DFT results

Formula  Symmetry  Method  Result
FeCo3Zn2  Cmmm  r²SCAN  electrons per atom (filled shells, Fe 3d) 6.7; band centre from the Fermi level (filled shells, Fe 3d) -3.01 eV; electrons per atom (filled shells, Co 3d) 8.0; band centre from the Fermi level (filled shells, Co 3d) -2.07 eV; electrons per atom (filled shells, Zn 3d) 9.9; band centre from the Fermi level (filled shells, Zn 3d) -7.31 eV
Rb4CuSi2O7  P-1, no. 2  r²SCAN shifted to the HSE06 gap  onset of direct absorption at 1 per μm 3.83 eV; theoretical onset above band gap 0.02 eV; onset of direct absorption at 10 per μm 5.12 eV; direct absorption at 589 nm 0.00 per μm; efficiency of an ideal solar cell 0.5 μm thick by direct absorption 0.1 %
RbGdMnSe3  Cmcm, no. 63  r²SCAN+rVV10  largest spin moment within a sphere 6.99 μB; best other order less best altermagnet -14 meV per magnetic atom
KNa3Pa2Se6  C2/m  r²SCAN+rVV10  net moment 0.0 μB per atom